Calculated properties

gaseous SiMe2(hfac), name: (hexafluoroacetylacetonato)dimethylsilicon by ωB97M-V//ωB97X-D3(BJ) (remark: not checked against measurements) -> adiabatic IE 7.06 eV